DFT results

* ordered W0.75Mo0.25STe (space group P3m1), -3% biaxial strain in the (0001) plane, other dimensions held: r2SCAN+D3(BJ) energy relative to the unstrained cell 29.14 meV/atom, mean in-plane stress, positive in tension -7.743 GPa
* HoBa2SbO6 (space group Fm-3m), -4.5% biaxial strain in the (001) plane: PET-OMat-S (machine-learned potential) (remark: not the ground state) energy relative to the unstrained cell 65.77 meV/atom, mean in-plane stress, positive in tension -16.87 GPa
* wurtzite BP (space group P63mc), +0.8% uniaxial strain along [11-20]: vdW-DF3-opt2 energy relative to the unstrained cell 0.897 meV/atom, uniaxial stress, positive in tension 3.094 GPa
* AlCuMg2Se4 (space group I-42m), -3% biaxial strain in the (100) plane: SOGGA energy relative to the unstrained cell 7.745 meV/atom, mean in-plane stress, positive in tension -1.777 GPa
* BeHg3TeS3 (space group R3m), -1.6% uniaxial strain along [1-100]: mBEEF energy relative to the unstrained cell 0.975 meV/atom, uniaxial stress, positive in tension -0.743 GPa
* high-pressure clinoenstatite (magnesium metasilicate), -0.75% biaxial strain in the (001) plane: r²SCAN energy relative to the unstrained cell 0.862 meV/atom, mean in-plane stress, positive in tension -1.862 GPa
* quartz (silica) (space group P3_221), +2% biaxial strain in the (0001) plane, other dimensions held: Vashishta (force field) energy relative to the unstrained cell 2.677 meV/atom, mean in-plane stress, positive in tension 1.639 GPa
* AuNa4IBrCl (space group P2/m), +1.6% uniaxial strain along [001]: MACE-MPA-0 (machine-learned potential) energy relative to the unstrained cell 0.512 meV/atom, uniaxial stress, positive in tension 0.366 GPa
* SnCaKRbO4 (space group P2/m), +3% biaxial strain in the (001) plane: PBEsol (remark: doubtful: two programs disagree under PBEsol) energy relative to the unstrained cell 15.74 meV/atom
* ordered ScTe0.5Se0.5 (space group P-6m2), +1.5% uniaxial strain along [0001]: PET-OMAD-S (machine-learned potential) energy relative to the unstrained cell 1.061 meV/atom, uniaxial stress, positive in tension 1.006 GPa
* BiNa2CsBr6 (space group R3), +2.4% biaxial strain in the (0001) plane: r2SCAN+D4 energy relative to the unstrained cell 3.081 meV/atom, mean in-plane stress, positive in tension 0.567 GPa
* rhombohedral barium titanate, +1.5% uniaxial strain along [11-20], other dimensions held: r²SCAN energy relative to the unstrained cell 1.980 meV/atom, uniaxial stress, positive in tension 3.685 GPa